Computed values

formula; space group; case; method; result
CGeSi14; P-42m; P at the Si position (site 4 of 5), 1/28 substitution; SevenNet-l3i5 (machine-learned potential); substitutional energy 0.05 eV
CuPt-ordered InGaAs2; R3m; (11-20) surface, 8.3 Å film; DFT (PBEsol); ionization energy 4.97 eV